Simulation summary

At the PET-OMAD-S (machine-learned potential) level, alpha-quartz silicon dioxide [P3221, trigonal] (at 1.5 GPa) shows an isotropic shear modulus μ (Hill approximation) of 36.40 GPa, a VRH-averaged elastic modulus E of 82.50 GPa, an elastic stiffness c11 of 73.61 GPa, an elastic stiffness c12 of 15.42 GPa, an elastic stiffness c13 of 14.74 GPa and an elastic stiffness c33 of 104.0 GPa. When SiO2 (alpha quartz, P3121) at ambient pressure is measured, the C12 is 6.99 GPa (single crystal). When SiO2 (quartz, P3121) at ambient pressure is measured, the shear modulus is 45 GPa (isotropic polycrystalline average), the Young's modulus is 76 GPa (single crystal, whisker, along whisker axis) and the C13 is 11.9 GPa (single crystal, 293 K). When SiO2 (α-quartz, P3121) at ambient pressure is measured, the C11 is 86.8 GPa (single crystal, 293 K, ultrasonic) and the C33 is 105.75 GPa (single crystal, 293 K, ultrasonic).
According to vdW-DF, B19 VPt [Pmma] has an average DOS within approximately ±0.2 eV of the Fermi level of 1.112 states/eV per atom and an average Fermi velocity of 3.020 10⁵ m/s.